| compound | symmetry | method | heat of formation [eV/atom] | measured |
|---|---|---|---|---|
| potassium hexahydroxostannate | R32, rhombohedral | r2SCAN+rVV10 | -1.45 | - |
| MgNiPtO4 | Imma, orthorhombic | HSE06 | -1.45 | - |
| KVO3 | Cmcm | r²SCAN | -2.53 | KVO3 (orthorhombic, Pbcm): formation enthalpy -1170 kJ/mol, or -2.425 eV/atom |
| V14GaBi | F23, cubic | PBEsol | -0.04 | - |
| RbAgF4 | I4/mcm | r²SCAN | -1.91 | - |
| MnNi3N | Pmmm, orthorhombic | r2SCAN+rVV10 | -0.08 | - |
| ScNiSn | P63mc, hexagonal | r²SCAN | -0.63 | - |
| Ti2O2(BO3) | C2/c | PBE | -2.77 | - |
| Rb2AgInBr6 | I4/m, tetragonal | r2SCAN+rVV10 | -1.32 | - |
| KFe2AsS2 | Cmcm, orthorhombic | r²SCAN | -0.69 | - |
| dichromium pentafluoride | C2/m, monoclinic | r2SCAN+U | -2.85 | - |
| CsPdF3 | Pm-3m, cubic | r²SCAN | -2.07 | - |
| ZnThN2 | Pna21, orthorhombic | r²SCAN | -0.98 | - |
| KLiMn2Si4O12 | C2, monoclinic | r2SCAN+U | -2.75 | - |
| CrSnF4 | I4/mcm, tetragonal | r2SCAN+U | -2.50 | - |
| Cs3Fe3O4(SeO3)2 | C2, monoclinic | PBE | -1.33 | - |